Simulation summary

We ran HSE on a neutral Ru-on-Pt antisite in Ru5Pt (space group P-62m) (36-atom cell, Ru-rich) (remark: doubtful: it includes the strain energy of another functional's geometry) and found that its ΔEf is -0.07 eV.

We ran r²SCAN on a neutral Cu vacancy in YCu3O4 (space group Pm-3n) (32-atom cell, from the pure elements) and found that its ΔEf is 0.13 eV.

When the neutral nitrogen interstitial in rhombohedral Y8GeAs3Te3 (space group R-3m) (pure-element reservoirs, 30-atom supercell) is calculated with r²SCAN+SOC (remark: doubtful: it includes the strain energy of another functional's geometry), the ΔEf is -1.93 eV.

We ran r²SCAN+SOC on the neutral magnesium vacancy (next to 6 Mg, 4 Pt and 2 Zr) in orthorhombic Mg3ZrPt2 (space group Pmc2_1) (pure-element reservoirs, 24-atom supercell) (remark: doubtful: it includes the strain energy of another functional's geometry) and found that its ΔEf is 1.60 eV.

When the neutral nitrogen vacancy (site 1 of 4) in tetragonal V3W3N4 (space group P4mm) (pure-element reservoirs, 40-atom supercell) is calculated with MACE-MPA-0 (machine-learned potential), the ΔEf is 1.54 eV.

We ran HSE on a neutral Ir-on-Ca antisite in CaIrSn3 (space group I4mm) (25-atom cell, from the pure elements) (remark: doubtful: it includes the strain energy of another functional's geometry) and found that its ΔEf is 2.74 eV.

We ran r²SCAN on a neutral Fe vacancy (14-fold site) in Fe6Al2B (space group P-62m) (27-atom cell, from the pure elements) and found that its ΔEf is 2.03 eV.

When a neutral gold-on-copper antisite defect in tetragonal PdAu6Cu (space group P4/mmm) (pure-element reservoirs, 32-atom supercell) is calculated with SevenNet-0 (machine-learned potential), the ΔEf is 0.14 eV.

We ran r²SCAN on the neutral bismuth vacancy (site 1 of 2) in rhombohedral NaRuBi2O6 (space group R3) (pure-element reservoirs, 30-atom supercell) and found that its ΔEf is 4.30 eV.

We ran PET-OMAD-S (machine-learned potential) on the neutral barium vacancy in cubic Ba2IrO6 (space group Fm-3m) (pure-element reservoirs, 72-atom supercell) and found that its ΔEf is 8.27 eV.

When the neutral nitrogen vacancy (site 2 of 6) in trigonal Ga3AlN3P (space group P3m1) (pure-element reservoirs, 48-atom supercell) is calculated with PET-OMat-S (machine-learned potential), the ΔEf is 4.63 eV.

When a neutral calcium-on-tin antisite defect in cubic CaLaInSn (space group F-43m) (pure-element reservoirs, 32-atom supercell) is calculated with PET-MAD-S 1.6 (machine-learned potential), the ΔEf is 0.96 eV.